We ran DFT-r2SCAN on Mg8Rh2In (C2/m) and found that its interband ε2 (0.5 eV) is 95, its interband ε2 (0.75 eV) is 62, its interband ε2 (1 eV) is 37, its interband ε2 (1.25 eV) is 33, its interband ε2 (1.5 eV) is 30 and its interband ε2 (2 eV) is 17.

When MgNbRhZn (F-43m) is calculated with DFT-r2SCAN, the interband ε2 (3 eV) is 10 and the interband ε2 (5 eV) is 9.2.

When CaAu8In2 (C2/m) is calculated with DFT-r2SCAN, the interband ε2 (0.5 eV) is 107, the interband ε2 (0.75 eV) is 85, the interband ε2 (1 eV) is 55, the interband ε2 (1.25 eV) is 39, the interband ε2 (1.5 eV) is 33 and the interband ε2 (2 eV) is 16.

We ran DFT-r2SCAN on Hf2ZrPd4Si4 (Immm) and found that its interband ε2 (3 eV) is 15 and its interband ε2 (5 eV) is 9.0.

When Tl2Cu2SeS3 (C2) is calculated with DFT-r2SCAN, the interband ε2 (0.5 eV) is 8.1, the interband ε2 (0.75 eV) is 9.1, the interband ε2 (1 eV) is 15, the interband ε2 (1.25 eV) is 16, the interband ε2 (1.5 eV) is 12 and the interband ε2 (2 eV) is 8.3.

When FeSi-type ZrSb is calculated with DFT-r2SCAN, the interband ε2 (3 eV) is 14 and the interband ε2 (5 eV) is 15.

When CaCu12 (I4/mmm) is calculated with DFT-r2SCAN, the interband ε2 (3 eV) is 9.2 and the interband ε2 (5 eV) is 4.2.

We ran DFT-r2SCAN on Zr3NiRhAuAl3 (P-6) and found that its interband ε2 (0.5 eV) is 21, its interband ε2 (0.75 eV) is 30, its interband ε2 (1 eV) is 41, its interband ε2 (1.25 eV) is 35, its interband ε2 (1.5 eV) is 30 and its interband ε2 (2 eV) is 23.